Simulation summary

transfer of NO from adsorbed Mo(NO) to the Mo(110) surface, leaving a Mo adatom by rev-vdW-DF2 → Mo-O distance in the transition state (breaking bond) 2.43 Å, magnitude of the transition state's imaginary frequency (rigid slab) 54 cm-1, net Bader charge on the adsorbate in the transition state -1.13 e, zero-point correction to the forward barrier -0.02 eV